DFT results

intermetallic Mg2Al (P2_1/m) | SevenNet-l3i5 (machine-learned potential) | compression modulus 40 GPa
SbS2 (C2/m) | rev-vdW-DF2 | compression modulus 24 GPa
strontium niobium oxide SrNb2O6 (P-31m) | SevenNet-0 (machine-learned potential) | compression modulus 86 GPa
Rb2Al2As2O (C2/m) | MACE-MPA-0 (machine-learned potential) | compression modulus 31 GPa
intermetallic Rh6Pt (C2/m) | r2SCAN meta-GGA | compression modulus 281 GPa
LuSbO3 (R3m) | GGA-PBEsol | compression modulus 76 GPa
intermetallic YPd2Al3 (P6/mmm) | r2SCAN meta-GGA | compression modulus 124 GPa
cobalt niobium silicide CoNb2Si2 (C2/m) | PET-OMat-S (machine-learned potential) | compression modulus 201 GPa
intermetallic FePtAl (P6_3/mmc) | r2SCAN meta-GGA | compression modulus 176 GPa
lutetium platinum silicide Lu2Pt5Si2 (P4/mmm) | GGA-PBEsol | compression modulus 186 GPa
intermetallic Hf2ZrCo9 (R-3m) | PET-OMat-S (machine-learned potential) | compression modulus 164 GPa
LuScGe2O7 (C2) | r2SCAN meta-GGA | compression modulus 144 GPa